[HSE06] cubic cerium(IV) oxide(111), film 12.5 angstroms in thickness: mean nearest-neighbour (NN) spacing = 2.306 Å, film thickness (nucleus to nucleus) = 10.80 Å, minimum distance between any two atoms = 2.290 Å